crystal; space group; case; theory; result
In₂GeS; #166; -; HSE03; compression modulus 59 GPa
BiIn2SbTe6; Cm; -; r2SCAN+D3(BJ)+SOC; calculated VBM–CBM gap 0.00 eV
Pb3S2Te; P-3m1; -; r²SCAN; ΔE_f -0.61 eV atom⁻¹
NiCuBa₂O₄; #12; -3% biaxial strain parallel to (001); PBEsol+SOC; "maximum local spin moment 0.462 μ_B; maximum absolute local orbital moment 0.017 μ_B"